DFT results

Q: What does LMBJ give for a Ga-on-Mg substitution (Ga(Mg)) in Ca2MgO3 (P-3m1) (1 in 4)?
A: The net spin magnetic moment per cell is 1 Bohr magnetons and the highest spin magnetic moment among all atomic sites is 0.469 Bohr magnetons.

Task: estimate the PBEsol+DMFT result for a neutral Mo vacancy (V(Mo)) in Mo2NbS8Ti (Imm2) (24-atom cell).
Answer: long-time d-shell moment in the paramagnet (maximum over sites) 0.283 Bohr magnetons and largest equal-time local magnetic moment of any d shell 1.756 Bohr magnetons